crystal & space group & system & theory & E_sol(Mo) [eV] & dissolution energy of molybdenum at saturation [eV] & Mo-induced volume change per dopant atom [Å3] \\
\hline
ordered Hf0.8Zr0.2C & I4/m, #87 & dilute Mo dopant & r2SCAN & 0.04 & 0.43 & -6.8 \\
Ta5Au & Cmmm, #65 & dilute Mo dopant & r2SCAN & -0.87 & -0.42 & -1.3 \\
Ta5NbC6 & C2/m, #12 & dilute Mo dopant & r2SCAN & 0.17 & 0.49 & -1.6 \\
Co6Si2B & P-62m & dilute Mo solute & r2SCAN & 0.47 & 1.00 & 5.9 \\